Simulation summary

DFT (r2SCAN) gives La₂Mg₄NiPd [Amm2, #38] an interband ε2 (3 eV) of 9.5 and an interband ε2 (5 eV) of 4.8.
DFT (r2SCAN) gives V6Rh5Pt [Immm] (remark: metallic, and in good metals electrons carry most of the heat) a bulk over shear modulus of 1.98, a longitudinal sound speed of 5.95 km/s, a transverse sound speed of 3.26 km/s, a mean sound speed of 3.64 km/s, a Debye temperature of 453 K and a minimum lattice thermal conductivity of 1.2 W/(m K).
r²SCAN+U gives Ra₂ScPuO₆ [Fm3̄m, #225] a nearest neighbours (Sc–O) of 2.13 Å, a nearest neighbours (Pu–O) of 2.15 Å and a nearest neighbours (Ra–O) of 3.03 Å.
r²SCAN+U+rVV10 gives K2NaFeCl6 [Fm-3m] a distance to the next valence band of its spin of 0.00 eV.